{"compound": "cyclo-CH2CHCHCHCHCH adsorbed on the Al/Ru-terminated RuAl(110) surface", "method": "rev-vdW-DF2", "remark": "this method missed its lab check", "E_form using CH4 gas and H2 gas as references [eV]": 4.59}
{"compound": "H atom adsorbed on Rh(211) at a H precoverage of 11.2 nm⁻²", "system": "supercell area of 1.78 nm²", "method": "r²SCAN+rVV10//rev-vdW-DF2", "remark": "the same calculation in rev-vdW-DF2 missed its lab check on clean surfaces; the slab's lower magnetic state isn't used", "formation energy E_f with respect to gaseous H2 [eV]": -0.57}
{"compound": "near-interface C vacancy, SiO2 on the polar faces of 4H SiC, model no. 3", "system": "0.7 Å into the 4H-SiC from interface 2, the C face, (000-1), of 4H-SiC against SiO2, at a site bonded to 4 Si, Fermi level at the VBM of 4H-SiC, against graphite", "method": "DFT-HSE06", "remark": "one site in one model; the defect moves or rebonds away from this site; includes a wider rearrangement of the stack; not checked against measurements", "formation energy (q = 0) [eV]": 2.07}
{"compound": "H atom adsorbed on Ir(211) at a H precoverage of 5.5 nm⁻²", "system": "supercell area of 1.09 nm²", "method": "RPBE//rev-vdW-DF2", "remark": "the same calculation in rev-vdW-DF2 missed its lab check on clean surfaces", "formation energy E_f with respect to gaseous H2 [eV]": -0.28, "change in adsorbate binding energy from the clean surface (positive = weakened, negative = strengthened) [eV]": 0.37}